| Formula | Space group | System | Functional | Substitution energy [eV] |
|---|---|---|---|---|
| In3La3TlGa2 | P3, #143 | gallium-site lead (PbGa) (next to 3 In and 6 La), 1 of 6 replaced | DFT (r2SCAN) | 0.00 |